First-principles data

1. Sm₂O₂Se(011̄1) [P3̄m1]/Ge(100) [Fd3̄m] interface: r2SCAN+rVV10 minimum interfacial distance 2.51 angstrom, dipole potential step across the interface -1.17 eV
2. Fm-3m VN(100) on Fm-3m BaS(100): r2SCAN+rVV10 minimum interfacial distance 2.89 angstrom, dipole potential step across the interface 0.826 eV
3. TiGe₂(001) [Fddd]/Ga₂O₃(0001) [R3̄c] interface, fit 2: r2SCAN+rVV10 minimum interfacial distance 1.97 angstrom, dipole potential step across the interface -0.283 eV
4. Hf₅Te₄(110) [I4/m]/Ca₂Ge(001) [Pnma] interface: r2SCAN+rVV10 minimum interfacial distance 2.76 angstrom, dipole potential step across the interface 0.745 eV
5. VB(010) [Cmcm]/Ni(111) [Fm3̄m] interface: r2SCAN+rVV10 minimum interfacial distance 2.32 angstrom
6. Ni₂Si(101) [Pnma]/MoS₂(0001) [R3m] interface: r2SCAN+rVV10 minimum interfacial distance 2.13 angstrom, dipole potential step across the interface 0.0571 eV
7. Pd(111) [Fm3̄m]/Ta₃N₅(001) [Cmcm] interface: r2SCAN+rVV10 minimum interfacial distance 2.05 angstrom, dipole potential step across the interface 1.44 eV
8. Ta(110) [Im3̄m]/LaLuO₃(100) [Pnma] interface: r2SCAN+rVV10 minimum interfacial distance 2.12 angstrom, dipole potential step across the interface 2.94 eV